MgCdHgTe3 in Cm
functional: DFT (PBEsol)
remark: without LO-TO splitting
highest Γ-point phonon frequency: 246 cm-1

HfRhNi4 in F-43m, Ir substituting for Rh, on 1 of 4 sublattice sites
functional: DFT (r2SCAN)
a: 6.672 angstrom
average of the 16 shortest interatomic distances from the doping site: 2.792 angstrom
change in cell volume per atom: -0.013 %

CsNbP2O8 in C2/m, neutral H at an interstitial site, 36-atom supercell
functional: DFT (PBEsol)
maximum host-atom displacement: 0.331 angstrom

Ba4Cu3O6Se in Im-3m, neutral antisite Se on the Cu sublattice, relative to the pure elements, supercell of 28 atoms
functional: DFT (r2SCAN)
E_f: 1.1 eV

Sc4SbTeSeS in P2/m
functional: r2SCAN-L
ΔEf: -1.5 eV per atom

Co4V2Si3Ge in Amm2
functional: DFT (PBEsol)
remark: doubtful
ΔEf: -0.3 eV per atom

Ca4PbTe5 in I4/mmm, (001) surface plane, t_film = 15.8 Å
functional: DFT (r2SCAN)
E_surf: 0.4 J/m2

LaNiIn in P-62m
functional: hybrid DFT (HSE06)
remark: doubtful: it includes the strain energy of another functional's geometry
ΔEf: -0.5 eV per atom

CsVI3 in P63/mmc, (10-10) surface plane, t_film = 13.8 Å
functional: hybrid DFT (HSE06)
remark: not the ground state
largest on-site spin moment: 2.811 μB

Co3Ni in P-6m2
functional: WC
electronic DOS in a window of about ±0.4 eV centered on the Fermi energy: 1.012 states/eV per atom
spin polarization around the Fermi energy: -57.23 %
largest on-site spin moment: 1.668 μB

Ag6P2Te7S in Pm
functional: SCAN+rVV10
remark: doubtful: it includes the strain energy of another functional's geometry
energy of mixing ΔE_mix (reference states: Ag3PS4 and Ag3PTe4, both in space group Pmn21): 9.836 meV/atom

V2MoO6 in P42/mnm, (101) surface plane, t_film = 8.1 Å
functional: HISS
calculated band-gap energy: 0.6 eV